Calculated properties

[PBE0-D3(BJ)/SMD//B3LYP-D4] HF + SiF3(NHSiF3) → SiF4 + SiF3(NH2) (in water), undissociated species, c = 1 mol/L, pure H2O as implicit solvent only (remark: checked against only a few measurements; the continuum hydrates HF too weakly): Gibbs energy of reaction at 25 °C = -61.0 kJ/mol
[r²SCAN-D4/SMD//B3LYP-D4] NH2OH + GeH2(OH)(GeH3) → GeH2(OH)(ONH2) + GeH4 (in water), undissociated species, c = 1 mol/L, pure H2O as implicit solvent only (remark: checked against only a few measurements): Gibbs energy of reaction at 25 °C = -10.0 kJ/mol
[LC-ωPBE-D3(BJ)/SMD//B3LYP-D4] solution-phase reaction H2O + In(OH)2(OInCl2(H2O))(H2O) → InCl2(OH)(H2O) + In(OH)3(H2O) (H2O solvent), undissociated species, c = 1 mol/L, pure H2O as implicit solvent only (remark: checked against only a few measurements): Gibbs energy of reaction at 25 °C = 46.3 kJ/mol
[ωB97M-V/SMD//B3LYP-D4] Cl2 + SiH(SiH3)3 → HCl + SiCl(SiH3)3 (in water), undissociated species, c = 1 mol/L, pure H2O as implicit solvent only (remark: checked against only a few measurements): Gibbs energy of reaction at 25 °C = -266.9 kJ/mol, electronic energy of reaction = -270.0 kJ/mol
[r²SCAN-D4/SMD//B3LYP-D4] NH2OH + GeH(OH)(GeH3)2 → GeH(OH)(GeH3)(ONH2) + GeH4 (in water), undissociated species, c = 1 mol/L, pure H2O as implicit solvent only (remark: checked against only a few measurements): Gibbs energy of reaction at 25 °C = -8.8 kJ/mol
[DLPNO-CCSD(T)/CBS//B3LYP-D4 plus ωB97M-V/SMD solvation] HCl + Hf(OH)3(NH2) → NH3 + HfCl(OH)3 (in water), undissociated species, c = 1 mol/L, pure H2O as implicit solvent only (remark: checked against only a few measurements): Gibbs energy of reaction at 25 °C = -113.3 kJ/mol
[LC-ωPBE-D3(BJ)/SMD//B3LYP-D4] H2O2 + Si(OH)3(SiH2SiH3) → H2O + Si(OH)3(OSiH2SiH3) (in water), undissociated species, c = 1 mol/L, pure H2O as implicit solvent only (remark: checked against only a few measurements): Gibbs energy of reaction at 25 °C = -523.1 kJ/mol
[PBE0-D3(BJ)/SMD//B3LYP-D4] aqueous reaction H3PO4 + Si(OH)3(OSc(OH)2(H2O)) → Sc(OH)2(OP(O)(OH)2)(H2O) + Si(OH)4, undissociated species, c = 1 mol/L, pure H2O as implicit solvent only (remark: checked against only a few measurements): Gibbs energy of reaction at 25 °C = -42.3 kJ/mol
[PBE0-D3(BJ)/SMD//B3LYP-D4] SiHF3 + HOCl → HCl + SiF3(OH) (in water), undissociated species, c = 1 mol/L, pure H2O as implicit solvent only (remark: checked against only a few measurements): Gibbs energy of reaction at 25 °C = -353.9 kJ/mol
[ωB97M-V/SMD//B3LYP-D4] aqueous reaction HF + H12Si6 (SMILES [SiH2]1[SiH2][SiH2][SiH2][SiH2][SiH2]1) → SiH2F(SiH2SiH2SiH2SiH2SiH3), undissociated species, c = 1 mol/L, pure H2O as implicit solvent only (remark: checked against only a few measurements; the continuum hydrates HF too weakly): Gibbs energy of reaction at 25 °C = -72.6 kJ/mol, electronic energy of reaction = -103.3 kJ/mol
[r²SCAN-D4/SMD//B3LYP-D4] the aqueous reaction SiF3(Ge(GeH3)3) + H2O2 → SiF3(OGe(GeH3)3) + H2O, undissociated molecules at 1 mol/L in pure water, no explicit solvent (remark: checked against only a few measurements): Gibbs energy of reaction at 25 °C = -443.6 kJ/mol
[DLPNO-CCSD(T)/CBS//B3LYP-D4 plus ωB97M-V/SMD solvation] CH3C(O)OOH + Si(OH)2(CH3)(OSiH3) → CH3COOH + Si(OH)2(OCH3)(OSiH3) (in water), undissociated species, c = 1 mol/L, pure H2O as implicit solvent only (remark: checked against only a few measurements): Gibbs energy of reaction at 25 °C = -337.2 kJ/mol
[LC-ωPBE-D3(BJ)/SMD//B3LYP-D4] solution-phase reaction H2O2 + Ga(OH)2(NHGaCl2(H2O))(H2O) → GaCl2(OOH)(H2O) + Ga(OH)2(NH2)(H2O) (H2O solvent), undissociated species, c = 1 mol/L, pure H2O as implicit solvent only (remark: checked against only a few measurements): Gibbs energy of reaction at 25 °C = 18.4 kJ/mol
[PBE0-D3(BJ)/SMD//B3LYP-D4] SiF3(OAl(OH)2(H2O)) → SiF3(OP(O)(OH)2) step in water (H3PO4 consumed, Al(OH)3(H2O) produced), undissociated species, c = 1 mol/L, pure H2O as implicit solvent only (remark: checked against only a few measurements): Gibbs energy of reaction at 25 °C = 52.1 kJ/mol